HSE06-D3(BJ) on r2SCAN+rVV10 geometries predicts that a bilayer of α-In2Se3-type Al2Se3 (fourfold side down) in AbBcA AbBcA stacking (stacking notation starts at the bottom, capitals mark anions) (remark: not checked against measurements; sensitive to the layer spacing, which this method didn't relax) has a stacking energy relative to AbBcA BcCaB of 108.27 meV per unit cell.

r2SCAN+rVV10 predicts that a bilayer of α-In2Se3-type Al2Te3 (fourfold side down) with its upper layer shifted 5/6 of the cell's long diagonal from AbBcA AbBcA stacking (sites lettered from the bottom, anions in capitals, AbBcA BcCaB is at 1/3) (remark: not checked against measurements; rough, as the gap is nearly or fully closed) has a stacking energy relative to AbBcA BcCaB of 51.40 meV per unit cell, a vertical separation between the closest atomic planes of neighboring layers of 3.917 Å and an electrostatic potential difference (vacuum above minus vacuum below) of -2505.5 mV.